Simulation summary

CoNiAl₂ (Pmma) / DFT (PBE) / DOS within ~0.2 eV of E_F: 0.551 states/eV per atom
TiRh (P-6m2) / WC / DOS within ~0.2 eV of E_F: 1.459 states/eV per atom / mean Fermi speed: 2.659 10⁵ m/s
Al (Fm-3m), Cd substituting for Al, 1.85% Cd / DFT (PBEsol) (remark: doubtful: the k-mesh, or the interpolation on it, may be too coarse) / DOS within ~0.4 eV of E_F: 0.349 states/eV per atom
(1 0 0)-oriented Ge₅Si surface (Imm2), H-passivated thin film, t = 8.0 Å / HSE06 hybrid DFT / calculated electronic band gap: 1.91 eV
(11-20)-oriented TiMoNH surface (R3m), d_slab = 5.9 Å / DFT (PBE) / geometric slab thickness excluding atomic radii: 4.439 Å / closest atom–atom distance: 1.921 Å
MnCoSb4 (P2/m) / DFT (PBE) / average distance d_avg from Sb to the 4 nearest atoms: 2.687 Å
ordered In₀.₇₅Ga₀.₂₅Te₀.₅Se₀.₅ (P3m1), germanium at the indium position (next to 1 In and 3 Te), 1 out of 12 / r2SCAN+D3(BJ) (remark: doubtful: the moment doesn't fit the electron count, so bands are partly filled on this k-mesh) / total magnetization of the cell: 0.646 μ_B / largest single-site spin moment (m_max): 0.071 μ_B
ordered W₀.₅Mo₀.₅S₀.₅Se₁.₅ (Cm), 2D slab, 2L / DFT-LDA / calculated lowest direct bandgap: 1.307 eV
diamond-cubic Ge (Fd-3m), neutral hydrogen in an interstitial position, 32-atom supercell, referenced to the pure elements / MACE-MPA-0 (machine-learned potential) / ΔE_f: 1.16 eV
(0 1 0)-oriented ordered Hf₀.₅Ti₀.₅C surface (Pmmn), d_slab = 4.5 Å / PET-OMAD-S (machine-learned potential) / surface formation energy: 1.89 J/m2
InAlN2 (R-3m), S substituting for N, 1 in 14 / DFT (PBE) / a-axis length: 3.171 Å / c-axis lattice parameter: 15.73 Å / mean dopant–neighbour distance over the 6 closest atoms: 2.474 Å / change in average atomic volume: 6.507 %
β-FeP₄ / PET-OMat-S (machine-learned potential) / ΔH_f: -0.41 eV atom⁻¹
AlB2-type ZrB2 (P6/mmm), (11-20) surface, 6.3 Å film / DFT (PBE) / calculated electronic band gap: 0.00 eV
Mg2SnSiN4 (I-4), (100) surface, 7.1 Å film / PET-OMAD-S (machine-learned potential) (remark: doubtful: the cells may differ in a second way, such as a distortion that only some of them made, so their differences needn't come from the stated change) / surface formation energy: 2.90 J/m2
ordered GaTe₀.₅Se₀.₅ (Cm), 2D slab, 2L / r2SCAN+D3(BJ) (remark: doubtful) / E_vac − E_CBM: 3.76 eV
(1 1 0)-oriented TaAs surface (I4₁md), d_slab = 3.6 Å / MACE-MPA-0+D3(BJ) (machine-learned potential) / surface formation energy: 2.08 J/m2